Calculated properties

B3LYP predicts that MoW5S3Te9 (Cm) (far pair) (remark: doubtful) has a calculated largest energy gap near the Fermi level of 0.968 eV and a calculated gap between the highest occupied and lowest unoccupied levels of 0.968 eV.